With r2SCAN+rVV10, we obtain for a surface Rh atom (bonded to 9 Rh, and to C of the adsorbate; 0.1 Å above the adsorbate-free surface's top heavy atom; one of 2 alike) beside intact adsorbed benzotriazole on pristine Rh(111) (coverage 1.01 per nm²) a d_min(Rh–Rh) of 2.66 Å, a longest Rh–Rh bond length of 2.75 Å and a Rh–C bond length to the adsorbate of 2.15 Å.